Calculated properties

Compound; Case; Functional; Remark; Minimum O–Al bond length [angstrom]; Longest O–Al bond length [angstrom]
fluorinated α-Al2O3(1-102), with 8.2 terminal F and 8.2 bridging F per nm²; "surface O atom (bonded to 4 Al; 3.5 Å below the surface's top heavy atom; one of 10 alike)"; r2SCAN+rVV10; the surface is metastable, as it has a lower form; 1.84; 2.16